DFT results

1. amorphous SiO2 with 4.1 OH per nm², reaction nPrCOOH → C4H7O2* + H* (by O-H scission, opening one of the surface's Si-O bonds; nPrCOOH = butanoic acid), 1.45 nm² cell, gas at 10 Pa: transition-state theory on ωB97M-V//r²SCAN+rVV10 (remark: r2SCAN+rVV10 missed its lab check on sticking probabilities; one patch of a glass that a learned potential made; the product can fall back, so it assumes a further step that takes 1 s; the slab has a lower form; with estimated vibrations) log10 of the net turnover frequency in s⁻¹ at 150 °C, neglecting competing reactions -4.7, log10 of the net turnover frequency in s⁻¹ at 250 °C, neglecting competing reactions -6.3, log10 of the net turnover frequency in s⁻¹ at 350 °C, neglecting competing reactions -7.7, log10 of the net turnover frequency in s⁻¹ at 450 °C, neglecting competing reactions -8.7